With SevenNet-l3i5 (machine-learned potential), we obtain for TiW2Mn (space group P4/nmm) (remark: without LO-TO splitting) a highest phonon wavenumber at q = 0 (without LO–TO splitting) of 244 1/cm.

Calculations on Pd₂CuSn (space group P4/mmm) (pressurized to 2 GPa) with DFT-PBEsol (remark: without LO-TO splitting) yield a highest phonon wavenumber at q = 0 (without LO–TO splitting) of 214 1/cm.

With PET-OMAD-S (machine-learned potential), we obtain for ordered WGe₀.₅Si₁.₅ (space group Cm) (remark: without LO-TO splitting) a highest phonon wavenumber at q = 0 (without LO–TO splitting) of 409 1/cm.

With rVV10, we obtain for InSbS3 (space group P3m1) (remark: without LO-TO splitting) a highest phonon wavenumber at q = 0 (without LO–TO splitting) of 274 1/cm.

With CHGNet 0.3.0 (machine-learned potential), we obtain for tetrataenite (NiFe) (+0.75% strain applied along the [110] axis) (remark: without LO-TO splitting) a highest phonon wavenumber at q = 0 (without LO–TO splitting) of 156 1/cm.

Calculations on C₅H₄N₂O₂ (space group P2₁/m) (pressurized to 2 GPa) with r²SCAN+D3(BJ) (remark: without LO-TO splitting) yield a highest phonon wavenumber at q = 0 (without LO–TO splitting) of 3296 1/cm.

With PET-OMat-S (machine-learned potential), we obtain for ordered Ta₀.₅Nb₀.₅W₃ (space group P4/mmm) (remark: without LO-TO splitting) a highest phonon wavenumber at q = 0 (without LO–TO splitting) of 249 1/cm.

Calculations on Nb₃PbC (space group Cmcm) with PET-MAD-S 1.6 (machine-learned potential) (remark: without LO-TO splitting) yield a highest phonon wavenumber at q = 0 (without LO–TO splitting) of 938 1/cm.

With MACE-MPA-0 (machine-learned potential), we obtain for Ti₆FeGa₂ (space group P6̄2m) (remark: without LO-TO splitting) a highest phonon wavenumber at q = 0 (without LO–TO splitting) of 195 1/cm.

With DFT-PBEsol, we obtain for LiAl2B6 (space group P6/mmm) (remark: without LO-TO splitting) a highest phonon wavenumber at q = 0 (without LO–TO splitting) of 911 1/cm.

Calculations on Ni4CoCu3O8 (space group R-3m) with CHGNet 0.3.0 (machine-learned potential) (remark: without LO-TO splitting) yield a highest phonon wavenumber at q = 0 (without LO–TO splitting) of 556 1/cm.

Calculations on PtNi₇ (space group Cmmm) with PET-OMat-S (machine-learned potential) (remark: without LO-TO splitting) yield a highest phonon wavenumber at q = 0 (without LO–TO splitting) of 270 1/cm.

Calculations on Na₂SnMoN₄ (space group I4̄) with DFT-PBEsol (remark: without LO-TO splitting) yield a highest phonon wavenumber at q = 0 (without LO–TO splitting) of 906 1/cm.

Calculations on Cs₄Rb₂SbP (space group P6̄m2) with N12 (remark: without LO-TO splitting) yield a highest phonon wavenumber at q = 0 (without LO–TO splitting) of 101 1/cm.

With DFT-PBEsol, we obtain for ScPd₆Si₂ (space group P6̄2m) (remark: without LO-TO splitting) a highest phonon wavenumber at q = 0 (without LO–TO splitting) of 301 1/cm.

With SevenNet-0 (machine-learned potential), we obtain for Co₈Fe₄AlSi₃ (space group Pm3̄m) (remark: without LO-TO splitting) a highest phonon wavenumber at q = 0 (without LO–TO splitting) of 361 1/cm.

Calculations on Al₃MoC₄ (space group R3̄m) with DFT-PBEsol (remark: without LO-TO splitting) yield a highest phonon wavenumber at q = 0 (without LO–TO splitting) of 715 1/cm.

With DFT-PBEsol, we obtain for NbPt₂ (space group Fd3̄m) (remark: without LO-TO splitting) a highest phonon wavenumber at q = 0 (without LO–TO splitting) of 308 1/cm.

With rVV10, we obtain for C₂₂H₂₅Br₂NO₂S₂Sn (space group P1̄) (remark: without LO-TO splitting) a highest phonon wavenumber at q = 0 (without LO–TO splitting) of 3136 1/cm.

Calculations on CuPt-ordered GaP₀.₅As₀.₅ (space group R3m) (pressurized to 2 GPa) with DFT-PBEsol (remark: without LO-TO splitting) yield a highest phonon wavenumber at q = 0 (without LO–TO splitting) of 361 1/cm.

Calculations on TaRhNi2 (space group P4/mmm) with PET-OMat-S (machine-learned potential) (remark: without LO-TO splitting) yield a highest phonon wavenumber at q = 0 (without LO–TO splitting) of 244 1/cm.

Calculations on Ti₃Nb₃Pt₂ (space group Pmm2) with DFT-PBEsol (remark: without LO-TO splitting) yield a highest phonon wavenumber at q = 0 (without LO–TO splitting) of 337 1/cm.

Calculations on Cu2GaAlTe2Se2 (space group C2) with MACE-MPA-0+D3(BJ) (machine-learned potential) (remark: without LO-TO splitting) yield a highest phonon wavenumber at q = 0 (without LO–TO splitting) of 321 1/cm.

Calculations on TiNi₆Si (space group P4/mmm) with PET-OMat-S (machine-learned potential) (remark: without LO-TO splitting) yield a highest phonon wavenumber at q = 0 (without LO–TO splitting) of 307 1/cm.